Simulation summary

r2SCAN with HSE06 band edges + a polaron self-interaction correction predicts that a lithium substitutional on aluminum in w-AlN (remark: the host's gap may be too narrow) has an E(-/2-) - E_VBM of 2.14 eV and an E_CBM - E(-/2-) of 3.45 eV.